compound & space group & theory & remark & result \\
\hline
orthorhombic SnPbSeTe & No. 31 & rev-vdW-DF2 & - & m_h* (harmonic average over directions) 0.239 m_0 \\
monoclinic ordered Sc0.25Ga0.25Al0.5N & No. 6 & PBEsol & without LO-TO splitting & highest-frequency Γ mode without LO–TO splitting 740 cm⁻¹ \\